First-principles data

formula	symmetry	case	functional	remark	result	experiment
Ba2 Ga3 Si1	P-6m2, #187	neutral Vac_Ga (site 1 of 3), 24-atom cell, from the pure elements	r2SCAN	doubtful	formation energy 1.7 eV	-
Ag1 Cu2 In2 Ni1	P3m1, #156	-	PBEsol	-	volume 15 Å³/atom	-
Cr1 Mo1 N4 W2	P-6m2, #187	-	MS-B86bl	-	density of states within about 0.2 eV of the Fermi level 0.504 states/eV per atom	-
Mg2 O4 Si1	I-42d, #122	neutral Vac_O, 56-atom cell	vdW-DF2	-	calculated widest gap near the Fermi level 3.274 eV; calculated gap between filled and empty levels 3.274 eV	undoped Mg2 O4 Si1 (forsterite, Pnma): band gap 8.8 eV (298 K, approximate value)